Computed values

Within r2SCAN+rVV10, a 2-atom Ti cluster on CH3-terminated Si(111), with one CH3 per top-layer Si atom (most stable cluster geometry obtained, surface reaction not included) (remark: this method missed its lab check; may include a change of the surface itself; an atom lies within the surface; rests on an intact structure that is metastable against reacting with the surface; the flat form isn't level) is found to have an energy per atom relative to the bulk metal of 3.17 eV and a binding energy per atom against free atoms (positive if bound) of 1.71 eV.
Ru_5 cluster on hydroxylated α-Al2O3(0001) with 15.3 bridging OH groups per nm² (most stable cluster geometry obtained, surface reaction not included) was studied in r2SCAN+rVV10 (remark: this method missed its lab check; the program warned about an electronic state), where its energy per atom relative to the bulk metal equals 3.28 eV, its binding energy per atom against free atoms (positive if bound) equals 3.40 eV and its energy to split into adsorbed clusters of 3 and 2 atoms equals 3.87 eV.
Within rev-vdW-DF2, a supported W3 cluster on SiO2(101) in the α-cristobalite phase (NH2 density 4.9 nm⁻²) (most stable cluster geometry obtained, surface reaction not included) (remark: the same calculation in r2SCAN+rVV10 missed its lab check; rests on an intact structure that is metastable against reacting with the surface; the surface is metastable, as it has a lower form) is found to have an energy per atom relative to the bulk metal of 4.37 eV and a binding energy per atom against free atoms (positive if bound) of 4.37 eV.
a 6-atom Cu cluster on β-Si3N4(10-10) with 4.5 NH2 and 4.5 NH per nm² (most stable cluster geometry obtained, surface reaction not included) was studied in r2SCAN+rVV10 (remark: this method missed its lab check), where its energy per atom relative to the bulk metal equals 1.46 eV, its binding energy per atom against free atoms (positive if bound) equals 2.68 eV, its energy to split into adsorbed clusters of 4 and 2 atoms equals 1.72 eV and its energy to split into adsorbed clusters of 3 and 3 atoms equals 2.23 eV.